Crystal, Space group, Method, Distance to the next valence band [eV]
Ra₃MgTaNbO₉, No. 156, r2SCAN, 0.00
Zn₂Sn₂Sb₃P, No. 5, r2SCAN+rVV10, 0.03
K₄CaF₆, No. 167, r2SCAN, 0.00
Ba2NiPtO6, P-3m1, r2SCAN+U, 0.00
C15H10O3, Cc, r2SCAN+rVV10, 0.01
LiLaSiO₄, No. 14, r2SCAN, 0.09
KPH₂S₂, No. 15, r2SCAN, 0.10
SrPbSe₂, No. 123, r2SCAN+rVV10, 1.10
BaSrZnSe₃, No. 62, r2SCAN+rVV10, 0.00
Ba3Si2, P43212, r2SCAN, 0.00
Rb₂Al₂P₂O, No. 12, r2SCAN, 0.08
C₁₂H₁₆N₂OS, No. 2, r2SCAN+rVV10, 0.05
SrThV₂O₈, No. 119, r2SCAN, 0.00
Cs2RbAl3F12, R-3m, r2SCAN, 0.00
(NO)(SO3Cl), P21/c, r2SCAN+rVV10, 0.00
Li₂Mg₂Si₄O₁₁, No. 2, r2SCAN, 0.01